formula, symmetry, system, method, Bader charge of V (on the site nearest the fault plane) [e], distance from V to its nearest atom (on the site nearest the fault plane) [Å], Bader charge of V (far from the fault) [e], distance from V to its nearest atom (far from the fault) [Å], relaxation volume (far from the fault) [Å³]
cubic Mo, No. 229, substitutional V on the Mo site at the maximum of the generalized stacking fault energy (GSFE) curve for 1/2[11-1] slip on the (112) plane, r²SCAN, 0.65, 2.64, 0.74, 2.708, -2.4